Simulation summary

transition-state theory on optB88-vdW//r2SCAN+rVV10 run on amorphous HfO2 surface bearing 6.7 OH groups per nm², reaction O-[C4H12NSi]* + MoO2Cl2 → O-MoOCl2(O[C4H12NSi])* at a full inhibitor layer of bis(dimethylamino)dimethylsilane (bound by SiMe2(NMe2)2 + H* → SiC4H12N* + C2H7N; 1.7 per nm²), supercell area 1.19 nm², p_gas = 10 Pa (remark: not checked against measurements; an unconfirmed saddle; one patch of a glass that a learned potential made; the product can fall back, so it assumes a further step that takes 1 s; with estimated vibrations) finished: log10 of the net rate per site in s⁻¹, ignoring competing reactions (250 °C) = -10.2, log10 of the net rate per site in s⁻¹, ignoring competing reactions (400 °C) = -6.9, log10 of the net rate per site in s⁻¹, ignoring competing reactions (550 °C) = -7.2